formula & symmetry & theory & computed band gap [eV] \\
\hline
K3RbBeP2 & R3m & mTASK & 4.13 \\